Simulation summary

At the PBE level, MoCr3 in Fm-3m (remark: doubtful: it includes the strain energy of another functional's geometry) shows a formation enthalpy of 0.13 eV atom⁻¹.